Calculated properties

formula	space group	case	functional	result	experiment
HfNbPtS6	P3m1, No. 156	-	r²SCAN+rVV10	lattice parameter a 3.520 Å; c 17.06 Å; theoretical density 5.978 g/cc; average nearest-neighbor distance 2.469 Å	-
CaClI	C2/m	+1.5% uniaxial strain along [001]	HSE06+D3	lattice parameter a 14.53 Å; cell parameter along the b axis 4.321 Å; c 7.534 Å; theoretical density 3.099 g/cc; average nearest-neighbor distance 2.887 Å; shortest Ca nearest-neighbour distance 2.756 Å	-
Rh3PtGa2	P2/m	+1% biaxial strain in the (001) plane	r²SCAN	lattice parameter a 4.582 Å; cell parameter along the b axis 2.880 Å; c 6.499 Å; theoretical density 12.61 g/cc; average nearest-neighbor distance 2.564 Å; shortest Pt nearest-neighbour distance 2.631 Å	-
Ti2TaMo3	Cmmm, No. 65	-1% uniaxial strain along [100]	r²SCAN	lattice parameter a 4.482 Å; cell parameter along the b axis 13.48 Å; c 3.184 Å; theoretical density 9.744 g/cc; average nearest-neighbor distance 2.731 Å; shortest Ta nearest-neighbour distance 2.749 Å	-
CaAg2Te2	P-3m1, No. 164	-	r²SCAN	lattice parameter a 4.585 Å; c 7.587 Å; theoretical density 6.143 g/cc; average nearest-neighbor distance 2.915 Å	-
KTe	Pbam, No. 55	-2.4% biaxial strain in the (001) plane	r²SCAN	lattice parameter a 5.489 Å; cell parameter along the b axis 10.56 Å; c 4.794 Å; theoretical density 3.984 g/cc; average nearest-neighbor distance 3.131 Å; shortest Te nearest-neighbour distance 2.856 Å	-
Pt3Au2	R-3m, No. 166	-	r²SCAN	lattice parameter a 2.812 Å; c 35.28 Å; theoretical density 20.20 g/cc; average nearest-neighbor distance 2.808 Å; shortest Pt nearest-neighbour distance 2.802 Å; longest center-to-vertex distance in the Pt coordination polyhedron 2.875 Å	-
CrSi2-type TaGe2	-	-	PBEsol	lattice parameter a 4.942 Å; c 6.730 Å; theoretical density 11.42 g/cc; average nearest-neighbor distance 2.652 Å; mean separation ⟨d⟩ between germanium and its 10 closest neighbors 2.774 Å	a = 4.943 Å (CrSi2 type), density = 11.28 g/cm³ (CrSi2 type, pycnometric)